Computed values

Formula  Space group  System  Functional  Remark  Result
BN  F-43m  Ni on B's site, charge 0, spin 3/2, about Td symmetry, nucleus: Ni with 4 N at 1.79 Å, part of the defect and with the most spin  PBEsol on HSE06 geometries  transition-metal guests' couplings missed their lab check; much of the isotropic part may be the PAW potential's error; the orbital term is left out, and may be large  ⁶¹Ni isotropic hyperfine coupling constant a_iso 30.5 MHz
zinc-blende SiC  -  Ni_Si defect, 3C polytype, charge -1, spin 3/2, about Td symmetry, nucleus: Ni with 4 C at 1.98 Å, part of the defect and with the most spin  DD-PBE0 on HSE06 geometries  transition-metal guests' couplings missed their lab check; much of the isotropic part may be the PAW potential's error; the orbital term is left out, and may be large  ⁶¹Ni isotropic hyperfine coupling constant a_iso 33.9 MHz
Si-I  -  nearest-neighbor Se_Si–Niᵢ pair, charge +1, spin 1/2, about Cs symmetry, nucleus: Ni with 5 Si at 2.31 to 2.41 Å and 1 Se at 2.43 Å, part of the defect, 4.6 Å from the atom with the most spin  r2SCAN on HSE06 geometries  transition-metal guests' couplings missed their lab check; probably depends on the cell's size  ⁶¹Ni isotropic hyperfine coupling constant a_iso -173 MHz; ⁶¹Ni anisotropic hyperfine coupling (A∥ − A_iso)/2 2.69 MHz